DFT-r2SCAN predicts that an O atom (bonded to 2 Ga and 2 Zn; 3.33 Å from the defect) at an O vacancy holding one H (charge -1; as H on metal; the missing O was bonded to 1 In and 2 Ga; nearest metals Ga at 1.6 Å, In at 1.6 Å, Ga at 2.2 Å, In at 3.1 Å and Ga at 3.6 Å) in a-InGaZnO4 (cooling rate 3 K/ps) (remark: such values missed their lab check; a learned potential made the glass; metals trap two of the electrons, and in HSE06 such forms are almost never as stable as charge +1) has a quadrupole coupling C_Q of ¹⁷O of -1.85 MHz and a field-gradient asymmetry η of 0.54. HSE06 on r2SCAN geometries gives an O atom (bonded to 1 In, 1 Ga and 2 Zn; 2.74 Å from the defect) at an O vacancy holding one H (charge +1; as H on metal; the missing O was bonded to 2 Ga and 1 Zn; nearest metals Ga at 1.7 Å, Ga at 1.9 Å, Zn at 2.0 Å, In at 3.2 Å and Zn at 3.4 Å) in amorphous indium gallium zinc oxide with an atomic ratio of In:Ga:Zn = 1:1:2 (remark: such values missed their lab check; a learned potential made the glass) a quadrupole coupling C_Q of ¹⁷O of -2.82 MHz.